DFT results

- Si diffusion along the (11-24)[1-100] symmetric tilt grain boundary in hcp Ru: RPBE (remark: the same calculation in r2SCAN missed its lab check) energy change on segregation from the lowest-energy site in bulk Ru (negative if energetically favourable) -1.12 eV
- H diffusion along the coincidence interface of Ru(0001) with TiN(001), matched at 16:11 surface cells, rotated by 4.3°, TiN strained by 3.1% and -0.2%: r²SCAN (remark: this method missed its lab check; an idealized interface) energy change on segregation from the lowest-energy site in bulk Ru (negative if energetically favourable) -0.14 eV
- O diffusion along the coincidence interface of Ru(0001) with N-terminated WC-type TaN(0001), matched at 16:13 surface cells, rotated by 13.9°, TaN strained by 2.2% and 2.2%: RPBE (remark: the same calculation in r2SCAN missed its lab check; an idealized interface) energy change on segregation from the lowest-energy site in bulk Ru (negative if energetically favourable) -2.13 eV